Calculated properties

crystal & symmetry & case & functional & result \\
\hline
Ga4AlInN6 & R3 & -1% biaxial strain in the (11-20) plane & SevenNet-0 (machine-learned potential) & volume 12.0 Å³/atom \\
K2SrZn2Se3S & P-1 & - & r2SCAN & ΔH$_f$ -1.40 eV per atom \\
BaMgO$_2$ & #129 & - & PBEsol & average electron effective mass 0.51 m_0 \\
Nb$_2$PtPd$_3$ & #25 & - & PBEsol+DMFT & maximum PM-phase persistent d-shell moment 0.112 Bohr magnetons; largest equal-time local magnetic moment of any d shell 1.760 Bohr magnetons; m*/m$_{band}$ 1.096 \\